Task: estimate the rev-vdW-DF2 result for ordered W₀.₅Mo₀.₅N (space group P3m1).
Answer: electronic DOS in a window of about ±0.2 eV centered on the Fermi energy 0.349 states/eV per atom

Q: What does WC give for GaCuBTe₄ (space group I-4)?
A: The electronic DOS in a window of about ±0.2 eV centered on the Fermi energy is 0.395 states/eV per atom.

Task: estimate the PBE result for SnHfSe₄ (space group P4/mmm).
Answer: electronic DOS in a window of about ±0.2 eV centered on the Fermi energy 0.597 states/eV per atom

Task: estimate the PBEsol result for RuNb (space group Cmmm).
Answer: electronic DOS in a window of about ±0.2 eV centered on the Fermi energy 1.203 states/eV per atom, mean carrier speed at the Fermi energy 4.491 10⁵ m/s and energy relative to the CsCl-type phase 92.36 meV/atom

Task: estimate the r²SCAN result for Al₄Ni₂Ru₂Mo (space group P3m1) (on the lattice of MoRu2Pt2Al4).
Answer: electronic DOS in a window of about ±0.2 eV centered on the Fermi energy 0.758 states/eV per atom

Q: What does PBE give for ZnB4Ge (space group Pmmm) (at 6 GPa)?
A: The electronic DOS in a window of about ±0.2 eV centered on the Fermi energy is 0.191 states/eV per atom.

Task: estimate the AM05 result for Y4Pd4InBi (space group P4/m) (on the lattice of Y4Pd4AlBi).
Answer: electronic DOS in a window of about ±0.2 eV centered on the Fermi energy 0.593 states/eV per atom

Task: estimate the rSCAN result for rhombohedral Bi (space group R-3m) (-1.5% biaxial strain in the (0001) plane).
Answer: electronic DOS in a window of about ±0.2 eV centered on the Fermi energy 0.092 states/eV per atom, elastic strain energy 3.509 meV/atom and direction-averaged in-plane stress σip (positive for tension) -0.974 GPa

Task: estimate the PBEsol result for Hf2ZrTiSi4 (space group Pm) (+0.75% shear strain between [010] and [001]).
Answer: electronic DOS in a window of about ±0.2 eV centered on the Fermi energy 0.262 states/eV per atom, elastic strain energy 0.447 meV/atom and shear stress component 1.166 GPa

Q: What does PBE+D3(BJ) give for MoNbN₂Br₂ (space group P-6m2)?
A: The electronic DOS in a window of about ±0.2 eV centered on the Fermi energy is 0.524 states/eV per atom.

Task: estimate the r²SCAN result for Pb₄FeMn (space group I422).
Answer: electronic DOS in a window of about ±0.2 eV centered on the Fermi energy 0.505 states/eV per atom, spin polarisation of the electronic states near the Fermi level -23.10 % and largest local magnetic moment (spin contribution) 3.745 μB

Task: estimate the PW91 result for ordered W₀.₅Mo₀.₅Si₂ (space group C2/m) (-2% biaxial strain in the (001) plane).
Answer: electronic DOS in a window of about ±0.2 eV centered on the Fermi energy 0.086 states/eV per atom